Calculated properties

Within DFT-PBE, CoNi3GeSi3 [Pm, #6] (in the unit cell of PdNi3GeSi3) is found to have a density of states within about 0.2 eV of the Fermi level of 0.319 states/eV per atom.